{"formula": "interstitial hydrogen near the interface between amorphous HfO2 and the underlying amorphous SiO2", "case": "amorphous SiO2 layer, 2.3 Å away from interface 2, bonded to 1 oxygen when the charge is +1 and to 1 silicon when it is -1", "xc": "TASK", "remark": "one site in one model; not converged with the cell's size; its depth differs with its charge; the same calculation in HSE06 missed its lab check", "Et − Ev (+1/-1), a-HfO2 [eV]": 2.99}